First-principles data

Crystal  Space group  Functional  Remark  Energy of mixing from TaB2 and WB2 in the P6/mmm structure [meV/atom]
B6 Ta2 W1  R-3m, No. 166  HSE06  doubtful: it includes the strain energy of another functional's geometry  2.789